DFT results

Compound	Space group	Method	Remark	Result	experiment
GaAlNP	P3m1, no. 156	GGA-PBEsol	without LO-TO splitting	top zone-centre optical mode 660 cm^-1	-
wurtzite CdSe	-	MACE-MPA-0+D3(BJ) (machine-learned potential)	-	isotropic shear modulus μ (Hill approximation) 11.58 GPa; VRH-averaged elastic modulus E 31.96 GPa; stiffness matrix element C11 59.67 GPa; stiffness matrix element C12 39.03 GPa; stiffness matrix element C13 31.31 GPa; stiffness matrix element C33 75.14 GPa	shear modulus = 15 GPa (polycrystal, 298 K), Young's modulus = 42 GPa, C11 = 74.6 GPa (hexagonal, 298 K, ultrasound), C12 = 46.09 GPa (wurtzite, single crystal, 298 K, adiabatic), C13 = 39.3 GPa (hexagonal, point group 6mm, single crystal), C33 = 83.55 GPa (hexagonal, single crystal, 298 K)